DFT results

## LaMg in Cmcm, constrained to the LaIn lattice
MACE-MPA-0 (machine-learned potential) results
lowest optical-branch frequency at the BZ center (negative for an imaginary mode): 57.96 cm⁻¹

## fluorite-type cobalt disilicide, shear strain of +4.5% between the [110] and [001] directions
r²SCAN results
lowest optical-branch frequency at the BZ center (negative for an imaginary mode): 327.0 cm⁻¹

## In2GaSbAs2 in Imm2
r²SCAN results
lowest optical-branch frequency at the BZ center (negative for an imaginary mode): 55.47 cm⁻¹
lattice thermal conductivity (κ_xx + κ_yy + κ_zz)/3 at 300 K: 15.83 W/mK
average lattice thermal conductivity of the isotopically pure crystal at 300 K: 15.92 W/mK

## LaZnGe2Si in I4mm
GGA-PBEsol results
lowest optical-branch frequency at the BZ center (negative for an imaginary mode): 73.55 cm⁻¹

## NiGe (nickel monogermanide) in P63/mmc
BEEF-vdW results
lowest optical-branch frequency at the BZ center (negative for an imaginary mode): 158.7 cm⁻¹

## Kr (krypton) in P63/mmc
PET-OMat-S+D3(BJ) (machine-learned potential) results
lowest optical-branch frequency at the BZ center (negative for an imaginary mode): 18.71 cm⁻¹

## Zr2TiTe6 in P-3m1
r2SCAN+D3(BJ) results
lowest optical-branch frequency at the BZ center (negative for an imaginary mode): 22.07 cm⁻¹

## BaSnZnSb2 in Cmc21, at a pressure of 1 GPa
PET-OMAD-S (machine-learned potential) results
lowest optical-branch frequency at the BZ center (negative for an imaginary mode): 41.91 cm⁻¹